DFT results

WRuO5 (Amm2, no. 38), (1 1 0) facet, t_film = 4.0 Å
functional: DFT (PBEsol)
remark: doubtful: a missing or small moment may come from starting with too little spin, or none
conduction band minimum below the vacuum level: 6.76 eV

ordered AlP0.25As0.75 (P3m1, no. 156), (11-20) facet, t_film = 7.9 Å
functional: DFT (PBEsol)
conduction band minimum below the vacuum level: 3.97 eV

CdZn2SSe2 (I-4m2), (100) surface, 10.0 Å film
functional: BLYP
conduction band minimum below the vacuum level: 3.93 eV

YScCTe (P63mc), (11-20) surface, 3.7 Å film
functional: hybrid DFT (HSE06)
remark: doubtful: this k-mesh is coarse for a metal
conduction band minimum below the vacuum level: 2.37 eV

MnMgRbCl6 (C2, no. 5), (1 0 0) facet, t_film = 6.5 Å
functional: hybrid DFT (HSE06)
conduction band minimum below the vacuum level: 6.03 eV

Zn2CdS2Se (P63mc, no. 186), (10-10) facet, t_film = 10.3 Å
functional: DFT (r2SCAN)
conduction band minimum below the vacuum level: 3.91 eV

Bi2Co2TaSc (Pmn21, no. 31), (1 0 0) facet, t_film = 4.3 Å
functional: DFT (r2SCAN)
conduction band minimum below the vacuum level: 3.80 eV

GaAl4P4As (Imm2), (100) surface, 3.9 Å film
functional: DFT (PBEsol)
conduction band minimum below the vacuum level: 3.81 eV